Simulation summary

We ran r²SCAN on C on N's site next to C on N's site in wurtzite AlN (P63mc) (charge +3, Cs symmetry, atom: one of the defect's two C, with 1 C and 4 Al as neighbours) and found that its on-site force constant (stiffest axis, with all other atoms held) is 45.7 eV/Å², its on-site force constant (middle axis, with all other atoms held) is 18.6 eV/Å² and its on-site force constant (softest axis, with all other atoms held) is 6.21 eV/Å². We ran rev-vdW-DF2 on CH3OH adsorbed on Mo(110) precovered with 4.5 N(CH3)2 per nm² (1.12 nm² cell) and found that its C-H bond length within the adsorbate is 1.10 Å, its C-O bond length within the adsorbate is 1.43 Å and its O-H bond length within the adsorbate is 0.98 Å. When an H atom (of a hydroxyl; nearest O at 0.991 and 1.85 Å; its O has In at 2.14 Å (which has 5 O), In at 2.30 Å (5 O), In at 2.34 Å (5 O)) at an O vacancy holding two H (charge +2; as one H on metal and a hydroxyl; the missing O was bonded to 4 In; nearest metals In at 2.1 Å, In at 2.3 Å, In at 2.5 Å, In at 2.6 Å and Ga at 3.3 Å) in amorphous In-Ga-Zn-O (In:Ga:Zn = 4:1:1) is calculated with HSE06 on r2SCAN geometries (remark: such values missed their lab check, which had only other elements; a learned potential made the glass), the quadrupole coupling C_Q of ²H is 0.219 MHz and the field-gradient asymmetry η is 0.06. We ran PBEsol ΔSCF on r2SCAN+rVV10 geometries on a Hf atom (bonded to 4 O, and to 2 O of the surface) of intact adsorbed Hf(OtBu)4 on amorphous Al2O3 with 7.2 OH per nm² (coverage 0.45 per nm²) (remark: its lab check passed, but had no case like this; one small patch, and a learned potential made the glass; the surface is metastable, as it has a lower form; partly dissociated, with a bond stretched by over 18%; its calibration, in a metal, may not carry over; a bond of the surface opens; less sure for a transition metal in a compound) and found that its core-level Hf 4f7/2 binding energy (from the vacuum level of the adsorbate-free surface, calibrated to one measured line) is 21.15 eV. We ran HSE06 (relaxed in HSE06) on fluorine incorporated in place of oxygen in an amorphous oxide of In, Ga and Zn in the atomic ratio 3:2:1 (nearest neighbors of the original O atom: Ga (1.91 Å), In (2.17 Å), In (2.21 Å), Zn (2.24 Å), EF = EC, vs. ½F2 and ½O2) (remark: a learned potential made the glass; not checked against measurements; one site in one model; includes a lasting rearrangement of the glass) and found that its formation energy (charge +1) is -1.19 eV. We ran r²SCAN on a scandium-for-silicon substitution in zinc-blende GeSi (remark: a lower state may be missing; this charge state isn't settled) and found that its local moment on the Sc atom (charge 0, in its PAW sphere) is 0.20 μB. We ran r²SCAN on an added nitrogen atom in amorphous Ru37Ta37N26 (averaged over cells, 50% occupancy of the most stable site in equilibrium with ideal N2 gas) (remark: not checked against measurements; a learned potential made the glass) and found that its log10 of the gas pressure in bar (25 °C) is -34.0, its log10 of the gas pressure in bar (100 °C) is -25.3 and its log10 of the gas pressure in bar (400 °C) is -10.0. We ran rev-vdW-DF2//r2SCAN+rVV10 on the reaction Zr(OCH3)4* → Zr vacancy + Zr(OCH3)4(g) at a top Zr atom (originally bonded to 6 F; already out on the surface, 6.4 Å from its lattice site) on surface-fluorinated monoclinic ZrO2(-111) (F coverage: 18.0 atoms/nm²) (reconstructed surface, 1.33 nm² cell) (remark: not checked against measurements; includes a rearrangement of the surface; the surface has many rebuilt forms, and lower ones may exist; the surface is metastable, as it has a lower form) and found that its desorption energy of the etch product is 3.17 eV. When gaseous Hf(SiCl3)(NMe2)3 (name: tris(dimethylamido)(trichlorosilyl)hafnium) is calculated with ωB97M-V//ωB97X-D3(BJ) (remark: not checked against measurements), the vertical ionization energy is 8.46 eV, the adiabatic ionization energy (the cation is rearranged) is 7.41 eV, the adiabatic electron affinity is 0.46 eV and the anion vertical detachment energy is 1.20 eV. When the reaction 1/2 S2(g) → S(surface) on S-covered CoSi2(111), Si-Co-Si trilayer terminated (0.9 S per nm², starting from the bare surface) (1.10 nm² supercell) is calculated with RPBE//r2SCAN+rVV10 (remark: not checked against measurements), the mean reaction energy (from zero up to this coverage) is -1.48 eV. We ran r²SCAN on a silicon-for-rhodium substitution in RhAl (Pm-3m) and found that its Bader charge of Si is -1.29 e, its magnetic moment of Si is 0 μB, its relaxation volume is 3.5 Å³, its shortest Si-Al distance is 2.61 Å and its shortest Si-Rh distance is 2.96 Å. We ran rev-vdW-DF2 on gaseous Tl4(OtBu)4 (from the crystal with space group P-43n, Z = 8 per primitive cell) and found that its dipole moment is 0.00 D and its mean Tl-O bond length is 2.518 Å.